We ran HISS on Sr on Hf's site next to interstitial Li in monoclinic HfO2 (space group P21/c) (net spin 0 μB at charge +1 and 1 μB at charge 0) (remark: one charge is never the lowest (negative U); the host also self-traps holes; such values missed their lab check) and found that its vertical optical ionization energy, hole to the valence band, initial charge state +1 is 6.47 eV.